crystal & symmetry & case & method & remark & result \\
\hline
an adlayer of atomic Ni on Al-terminated NiAl(100) & - & 1.0 nm² cell & r2SCAN+rVV10//rev-vdW-DF2 & not checked against measurements; may include the slab's own magnetism & adlayer formation energy per adsorbate at 1.0/nm², with bulk Ni as the reference state -0.05 eV; adlayer formation energy per adsorbate at 10.0/nm², with bulk Ni as the reference state -0.17 eV; adlayer formation energy per adsorbate at 12.1/nm², with bulk Ni as the reference state -0.17 eV; adlayer formation energy per adsorbate at 23.1/nm², with bulk Ni as the reference state 0.04 eV \\
Si(100)-(2×1) passivated with one Cl per dimer atom (two per dimer) & - & etch step (*Ge)2(*SiCl)SiCl + Cl(g) → (*Ge)(*SiCl)SiCl2 + *Ge• (Cl• breaking the Si-Ge back bond, from the Si side; Ge in place of two of the site's Si neighbours), surface unit cell of 1.18 nm² & r2SCAN+rVV10 & the saddle covers only part of the step; the saddle may be that of another motion & zero-point vibrational energy correction to the barrier from the adsorbed state 0.00 eV \\
sphalerite-type CdTe & - & nearest-neighbor $\mathrm{P_{Te}}$–$\mathrm{As_{Te}}$ pair, charge +1, Cs symmetry, local vibrational mode: the highest of 4, mainly a stretch of As-P & RPBE at r2SCAN's lattice & - & harmonic vibrational frequency (64-site supercell, single k-point) 352 cm-1 \\
Si on C's site near the interface of nitrided SiO2 on the polar faces of 4H-SiC & - & 3.1 Å into the 4H-SiC from interface 2, the C face, (000-1), of 4H-SiC against nitrided SiO2, at a site bonded to 4 Si, Fermi level at the VBM of 4H-SiC, against Si and graphite & HSE06 & one site in one model; includes a wider rearrangement of the stack; not converged with the cell's size; not checked against measurements & defect formation energy in charge state +4 2.11 eV; defect formation energy in charge state +3 2.40 eV \\
formation of RuO(SiF$_3$)F$_3$ from RuOF$_4$ and SiF$_2$ via gas-phase insertion & - & - & PBE0-D3(BJ)//ωB97X-D3(BJ) (ωB97X-V for some structures) & the same calculation in ωB97M-V missed its lab check on activation energies & activation enthalpy at 298 K relative to the separated reactants on the singlet surface -8.1 kJ/mol \\
amorphous In-Zn oxide (In:Zn = 2:1) & - & In atom (with a share of the trapped electrons; neighbours O at 2.14, 2.15, 2.15 and 2.21 Å; nearest metal In at 2.73 Å; 2.3 Å from the defect) at an O vacancy holding one H (charge -1; as H on metal; the missing O was bonded to 3 In; nearest metals In at 1.7 Å, In at 2.3 Å, In at 2.5 Å, In at 3.0 Å and In at 3.0 Å) & HSE06 ΔSCF on r2SCAN geometries & not checked against measurements; a learned potential made the glass; the structure isn't a minimum in HSE06; it may ionize in a larger cell; metals trap two of the electrons, and in HSE06 such forms are almost never as stable as charge +1; without the cell's charged background, about 0.2 eV higher per unit of positive charge & In 3d core-level shift (CLS) from the mean In binding energy in the pristine film -0.32 eV \\
wurtzite ZnO doped with 8.33% Cd on the cation sites & - & biaxially strained (-3%) (0001) film, single Zn$_{44}$Cd$_4$O$_{48}$ SQS, coherent polarization reversal through the layered hexagonal phase & LDA & not checked against measurements & ferroelectric switching energy barrier 377.5 meV per formula unit; energy offset of the reversed-polarization state from the starting state, without dopant migration 0.0 meV per formula unit; c-axis spontaneous polarization, half the polarization change on switching 100.3 μC cm⁻² \\
amorphous InGaZnO$_4$ surface carrying 6.9 × 10¹⁴ OH/cm² & - & band of the In-O stretch of OH bonded to Ga and In (mixed with the Ga-O stretch of OH bonded to Ga and In; one mode per cell) at the reacting site after the step O-H* + AlMe3 → O-AlMe2* + CH4, 1.2 nm² supercell & rev-vdW-DF2 & not checked against measurements; one small patch, and a learned potential made the glass; the product may have lower forms; less sure, as it couples to atoms that were held & integrated IR absorption intensity per cell, polarised along the surface normal 2.3 km/mol \\
surface-fluorinated monoclinic ZrO$_2$($\bar{1}$11) (F coverage: 18.0 atoms/nm²) & - & reaction Zr(THF)* + THF(g) → Zr(THF)2* at a top Zr atom (originally bonded to 6 F; already out on the surface, 6.4 Å from its lattice site), surface: rebuilt, cell area: 1.33 nm² & HSE06-D3(BJ)//r2SCAN+rVV10 & not checked against measurements; includes a rearrangement of the surface; the last uptake includes an O atom's return to its site; the surface has many rebuilt forms, and lower ones may exist; the surface is metastable, as it has a lower form & ΔE$_{uptake}$ of the ligand -1.54 eV \\
non-crystalline CaMgSi$_2$O$_6$ & - & one H2 molecule, at one cell's bottleneck, in a ring of 1 Ca, 2 Mg, 2 Si and 5 O atoms, centred 1.73 Å from the nearest atom of the undisturbed glass, closest contact H to O 1.81 Å & r2SCAN+rVV10 & a learned potential made the glass & jump distance 4.1 Å; net displacement of the most displaced host atom in the barrier-crossing event 0.2 Å; single-hop migration barrier from the shallower site (coarser settings) 0.98 eV; single-jump E$_a$ from the more stable side (coarser settings) 1.31 eV \\
2H polytype of MoTe$_2$ (P63/mmc) with vanadium replacing 12.5% of the molybdenum (1.6×10²¹ dopant atoms per cm³) & - & bulk layered host at its undoped r2SCAN+rVV10 lattice constants, regularly spaced neutral dopants, without spin-orbit effects & LAK on r2SCAN+rVV10 geometries & not checked against measurements; its carriers are neither clearly free nor bound; the valence band edge is ill-defined & ε̄_d(maj) − E$_V$ of the V d level in the conduction band, majority spin 1.25 eV; bottom of the majority-spin V d level in the conduction band, above the valence band edge 0.90 eV; top of the V d level for majority spin inside the conduction band, VBM-referenced 1.85 eV; occupancy of the V d level in the conduction band, majority spin 0.0 %; localization on V of the majority-spin V d level in the CB 36 % \\
Co2Si & Pnma & randomly placed Co atoms on Si sites, 6.2 per 100 lattice sites, or 19% of the Si sites, begun with parallel moments, atoms at rest, averaged over directions, two spin channels in parallel & PBEsol + Kubo-Greenwood & may be somewhat high, as the method gives the perfect crystal a resistivity too; spin mixing could raise it; unreliable and perhaps mostly an artifact, as the method gives even the perfect crystal a sizable resistivity; the host has few or slow carriers, so it may be off severalfold; functionals differ widely on it; any ferromagnetism of this host is weak, and may not be real & residual electrical resistivity 96.9 μΩ-cm; residual resistivity per unit defect concentration 16 μΩ cm per % of sites \\
a Si dangling bond (backed by two Si and one O) near the interface of HfO2 on Si(001) & - & 0.6 Å into the Si from interface 2, the lower (001) face of Si against HfO2, total charge 0, reaction: Si• + H2O → Si-OH + H & r2SCAN & one path at one site in one model; the released atom ends up bonded, not free; not checked against measurements & relative energy of the final state (zero: separated neutral dangling bond and H$_2$O gas molecule) -0.92 eV \\
clean Ge(100)-p(2×2) with buckled dimers & - & C atom (in C6H18N3Sn; bonded to 3 H and N; one of 6 alike) of reacted Sn(NMe2)4 (split into C6H18N3Sn (on Ge) and C2H6N (on Ge)), coverage 0.78 × 10¹⁴ cm⁻² & r2SCAN+rVV10 & other products may be lower & minimum bond distance r$_{min}$(C–H) 1.09 Å; C-H bond length (max) 1.10 Å; r(C-N) 1.48 Å; height z (z = 0 at the top heavy atom of the adsorbate-free surface) 2.2 Å \\
reaction of the F⁻ anion with SiF$_3$–OSiH$_3$ (model compound for SiO$_2$) that cleaves the Si–O linkage in water & - & extra explicit waters: 4, etchant: 1 M, mechanism: associative & LC-ωPBE-D3(BJ)/SMD//B3LYP-D4 & this method missed its lab check; no saddle was found, so a constrained structure stands in for it & activation free energy from the separated reactants to the first transition state (Si–F bond formation) at 25 °C 27.8 kJ/mol \\
near-interface Ge dangling bond backed by three Ge, Al$_2$O$_3$ on Ge(001) & - & 0.6 Å into the Ge from interface 2, the lower (001) face of Ge against Al2O3, total charge 0, reaction: Ge-H → bare Ge + H in a nearby bond & HSE06 & one path at one site in one model; not checked against measurements & forward reaction barrier 2.04 eV; activation energy of the reverse reaction 0.74 eV; energy difference between final and initial states, E$_f$ − E$_i$ 1.30 eV \\
CaF2 & Fm-3m & C on F's site & r2SCAN & the spin is unsure & unpaired electron count at charge -3 0.0 \\
clean Cu(111) & - & reaction NMe2* → MeN=CH2* + H* (ligand's decomposition on a metal; following HNMe2 → NMe2* + H), surface cell area 0.88 nm² & r2SCAN+rVV10 & - & zero-point correction to the activation barrier -0.18 eV; ZPE contribution to the reaction energy ΔE -0.11 eV \\
amorphous phase of In-Ga-Zn-O with 1:4:1 cation stoichiometry & - & O atom (bonded to 1 In, 1 Ga and 2 Zn; 3.43 Å from the defect) at an O vacancy holding one H (charge +1; as H on metal; the missing O was bonded to 2 Ga; nearest metals Ga at 1.8 Å, Ga at 2.4 Å, Zn at 2.7 Å, Ga at 2.9 Å and Zn at 3.0 Å) & r2SCAN & such values missed their lab check; a learned potential made the glass & ¹⁷O quadrupolar coupling constant C_Q -1.97 MHz; asymmetry parameter η of the electric field gradient tensor 0.72 \\
zinc-blende GaAs & F$\bar{4}$3m & nearest-neighbor $\mathrm{Sn_{Ga}}$–$\mathrm{O_{As}}$ pair, charge +1, spin 1/2, about C3v symmetry, nucleus: As with 4 Ga at 2.44 to 2.46 Å, 4.81 Å from the atom with the most spin, mean of 3 alike & PBEsol on HSE06 geometries & this charge is never the stable one & local spin population from Voronoi analysis 0.003 electrons \\
hydroxylated m-ZrO$_2$($\bar{1}$11) at a bridging OH coverage of 4.5 nm⁻² & - & C atom (in C6H18N3O3Zr; bonded to 3 H and N; one of 5 alike) of the adsorbed product of the step O-Zr(NMe2)3* + O3 → O-Zr(NMe2)2(NMeCH2-OOOH)* (earlier: Zr(NMe2)4 binds at O-H and loses NMe2 as HNMe2), coverage 0.75 × 10¹⁴ cm⁻² & PBEsol ΔSCF on r2SCAN+rVV10 geometries & not checked against measurements; the product may have lower forms & core-electron binding-energy shift, C 1s, relative to C bonded to 3 H and N in Zr(NMe2)4 gas, averaged over 8 such sites -0.43 eV \\
orthorhombic PbZrO$_3$ & Pbam & $\mathrm{Cu_{i}}$ & r2SCAN & this charge state isn't settled & shortest Cu–O bond length, q = -3 2.07 Å; shortest Cu–O bond length, q = -5 2.10 Å \\
aqueous-phase scission of the germanium–oxygen bond in Ge(OGeH$_3$)$_2$(OH)-OGeH$_3$ (a molecular model for GeO$_2$) by the HF$_2$⁻ ion & - & extra explicit waters: 3, etchant: 1 M, mechanism: associative & LC-ωPBE-D3(BJ)/SMD//B3LYP-D4 & this method missed its lab check; the vibrations don't confirm a saddle & Gibbs free energy of the second transition state (H transfer) relative to the separated reactants at 25 °C 28.7 kJ/mol \\
amorphous Ga-Zn oxide (Ga:Zn = 1:5) & - & Ga atom (bonded to 4 O; 3.68 Å from the defect) at an O vacancy holding one H (charge -1; as H on metal; the missing O was bonded to 1 Ga and 3 Zn; nearest metals Ga at 1.6 Å, Zn at 1.8 Å, Zn at 2.1 Å, Zn at 2.7 Å and Ga at 3.2 Å) & HSE06 on r2SCAN geometries & such values missed their lab check; a learned potential made the glass; metals trap two of the electrons, and in HSE06 such forms are almost never as stable as charge +1 & C_Q (e²qQ/h) of ⁷¹Ga -11.9 MHz \\